Simulation summary

Calculations on a Si dangling bond (backed by two N and one O) near the interface of Si2N2O on Si(001) (3.5 Å into the amorphous Si2N2O from interface 1, total charge 0, reaction: Si-H + H′2 → Si-H′ + HH′) with r2SCAN (remark: one path at one site in one model; only H's modes are counted; not checked against measurements) yield a forward-barrier shift from zero-point motion with hydrogen of -0.052 eV, a change in forward barrier height due to zero-point energy, deuterated of -0.037 eV, a ZPE(transition state) − ZPE(final state) for hydrogen of 0.004 eV, a ΔZPE‡_rev (D) of 0.003 eV, a reaction ZPE change, products minus reactants, with ¹H of -0.056 eV and a zero-point energy contribution to ΔE of reaction, with deuterium of -0.040 eV.
Calculations on a Cl atom (bonded to Mo) of intact adsorbed MoCl5 on bare Co(0001) (coverage 1.19 per nm²) with RPBE ΔSCF on r2SCAN+rVV10 geometries (remark: its lab check passed, but had no case like this; at best metastable, as a reacted form is lower; a charge-transfer final state, so the main line may lie higher) yield a binding energy of the Cl 2p3/2 photoemission line (zero at the Fermi level, calibrated using one measured line) of 197.61 eV.
Calculations on CHOH adsorbed on Al/Ir-terminated IrAl(110) with r2SCAN+rVV10//rev-vdW-DF2 (remark: the same calculation in rev-vdW-DF2 missed its lab check) yield a ΔE$_f$ (vs. CH$_4$(g), H$_2$O(g), H$_2$(g)) of 1.11 eV.
Calculations on the O-transfer step from adsorbed POF$_3$ to the Mo(110) surface, POF$_3$* → PF$_3$* + O* with RPBE//rev-vdW-DF2 yield an activation energy from the adsorbed reactant of 0.01 eV and a transition-state energy relative to the gas-phase reactant of -0.70 eV.
With HSE06 on r2SCAN geometries, we obtain for a Zn atom (bonded to 4 O; 2.74 Å from the defect) at interstitial H (charge -1; as H on metal; nearest metals Zn at 1.7 Å, In at 2.0 Å, Zn at 2.7 Å, In at 2.8 Å and In at 3.2 Å) in indium zinc oxide (amorphous, 2 In per 1 Zn) (remark: such values missed their lab check; a learned potential made the glass; usually not the lowest form at this charge) a QCC C_Q for Zn-67 of 33.1 MHz.
Calculations on the reaction O-H* + RuCpEt(CO)2 → O-Ru(C5H5)(CO)2* + C2H6 (RuCpEt(CO)2 = dicarbonyl(cyclopentadienyl)(ethyl)ruthenium) on methylated amorphous SiO$_2$ as a model for SiOCH, with 2.8 Si–CH$_3$ nm⁻² and 1.4 OH nm⁻² (surface cell area 1.45 nm²) with rev-vdW-DF2//r2SCAN+rVV10 (remark: not checked against measurements; one patch of a glass that a learned potential made; the slab may have a lower form) yield a ΔE$_r$ for forming the adsorbed products from the non-interacting reactants of -0.77 eV, an overall energy change of reaction from isolated reactants to isolated products of -0.46 eV and a desorption energy E$_{des}$ of the gas-phase product of 0.31 eV.
With LC-ωPBE-D3(BJ)/SMD//B3LYP-D4, we obtain for neutral aqueous hydrolysis of Si(OH)$_3$–OSiH$_3$ (a cluster mimicking SiO$_2$) at the Si–O bond (in neat water with 4 additional explicit waters, associative route) (remark: this method missed its lab check) a G$_{rel}$ of the reactant complex (RC) at 25 °C, with the infinitely separated reactants set to zero of 17.0 kJ mol⁻¹, a G$_{rel}$ of the 1st TS (Si–O formation with 2-fold H transfer, 25 °C, separated reactants as reference) of 83.2 kJ mol⁻¹, a ΔG(INT1, adduct) at 25 °C relative to separated reactants of 81.7 kJ mol⁻¹, a Gibbs free energy of the second intermediate (adduct) relative to the separated reactants at 25 °C of 77.1 kJ mol⁻¹ and a G(product complex) − G(separated reactants) at 25 °C of 29.9 kJ mol⁻¹.
With r2SCAN ΔSCF on r2SCAN+rVV10 geometries, we obtain for a Cl atom (in ClMoO2; bonded to Mo; accepting an H bond from O) of the adsorbed product of the step O-H* + MoO2Cl2 → O-MoO2Cl* + HCl on a-HfO$_2$ with OH coverage of 6.7 nm⁻² (at a coverage of 0.84/nm²) (remark: not checked against measurements; one small patch, and a learned potential made the glass; the product may have lower forms) an E$_B$(Cl 2p3/2) − E$_B$(Cl 2p3/2, Cl bonded to Mo in MoO$_2$Cl$_2$ gas) of -3.35 eV, a Cl 2p3/2 CLS in the initial-state approximation, relative to Cl bonded to Mo in isolated MoO$_2$Cl$_2$ molecules of -2.22 eV and a final-state component ΔE$_{final}$ of the Cl 2p3/2 shift from Cl bonded to Mo in MoO$_2$Cl$_2$ gas of -1.13 eV.